{"formula": "monoclinic NaMgAlF6", "sg": "C2/m", "xc": "r2SCAN", "formation energy [eV/atom]": -3.68}